DFT results

Calculations on the (001) surface of Mg2In3Sn3 (Pmmm) (ending in half a plane of Sn over MgIn) with r2SCAN meta-GGA yield a surface energy γ of 0.48 J/m2.

With r²SCAN+rVV10, we obtain for the (001) surface plane of SnLa$_{3}$N$_{2}$ (No. 59) (Sn-terminated, with 2 La beneath) a surface energy γ of 0.78 J/m2.

Calculations on the (110) surface plane of Bi$_{3}$Tb$_{4}$ (No. 220) (terminated by half a layer of Tb, with Bi beneath) with r²SCAN+rVV10 yield a surface energy γ of 1.12 J/m2.

Calculations on the (10$\bar{2}$) surface plane of ZnLaB$_{5}$O$_{10}$ (No. 14) (LaO-terminated, with BO beneath) with r2SCAN meta-GGA yield a surface energy γ of 0.87 J/m2.

With r2SCAN meta-GGA, we obtain for the (201) surface of InNb2O6 (C2/m) (ending in O over O and InNb2O2) a surface energy γ of 0.30 J/m2.

With r²SCAN+rVV10, we obtain for the (11$\bar{2}$0) surface plane of ScYBa$_{3}$S$_{6}$ (No. 167) (terminated by 2 Ba, with 2 S beneath) a surface energy γ of 0.67 J/m2.

With r²SCAN+U, we obtain for the (11-1) surface of SrCoGe2O6 (C2/c) (ending in SrO over O) a surface energy γ of 0.97 J/m2.

With r2SCAN meta-GGA, we obtain for the (010) surface plane of Ga$_{4}$Pt$_{2}$Sc$_{3}$ (No. 12) (Ga4Pt2Sc3-terminated, with Ga4Pt2Sc3 beneath) a surface energy γ of 1.65 J/m2.

With r2SCAN meta-GGA, we obtain for the (10$\bar{1}$4) surface plane of Sn$_{2}$Zn$_{2}$ScY (No. 194) (Zn-terminated, with Sn beneath) a surface energy γ of 1.06 J/m2.

Calculations on the (101) surface plane of In$_{3}$Zr (No. 139) (terminated by half a layer of In, with In, In and Zr beneath) with r2SCAN meta-GGA yield a surface energy γ of 1.08 J/m2.

Calculations on the (110) surface plane of C$_{4}$H$_{8}$Cl$_{2}$NpO$_{3}$ (No. 15) (terminated by H (out of HC), with H, C, half a layer of H, half a layer of C, half a layer of H, C, O, C (out of HC) and O beneath) with r²SCAN+rVV10 yield a surface energy γ of 0.14 J/m2.

With r2SCAN meta-GGA, we obtain for the (010) surface plane of Ga$_{3}$Rh$_{2}$Sc$_{2}$ (No. 12) (Ga3Rh2Sc2-terminated, with Ga3Rh2Sc2 beneath) a surface energy γ of 1.62 J/m2.